First-principles data

| formula | symmetry | system | functional | osmium vacancy migration energy Em (machine-learning interatomic potential) [eV] |
|---|---|---|---|---|
| intermetallic TaNb₂Os₄Ir | No. 10 | ion: Os, by: vacancy, directions: 1 | a learned potential (on structures that it relaxed and DFT didn't) | 2.55 |